{"compound": "TiTaC2", "space_group": "R-3m", "system": "+1% equibiaxial strain in (0001)", "method": "DFT (r2SCAN)", "electronic density of states near the Fermi level (within about 0.2 eV) [states/eV per atom]": 0.280, "mean Fermi velocity ⟨vF⟩ [10⁵ m/s]": 7.091}